Calculated properties

With rev-vdW-DF2, we obtain for Co(CO)$_{3}$(NO)(a) → Co(CO)$_{2}$(NO)(a) + CO(a), CoSi$_{2}$(110), Co/Si termination (remark: the barrier may be far too high, as the path may not begin at the reactant's lowest pose; it probably has a faster way to split; the saddle is mainly another motion than the bond's breaking) a Co-C distance in the transition state (breaking bond) of 2.63 Å, a magnitude of the transition state's imaginary frequency (rigid slab) of 77 cm-1, a net Bader charge on the adsorbate in the transition state of -1.44 e and a zero-point correction to the forward barrier of 0.00 eV.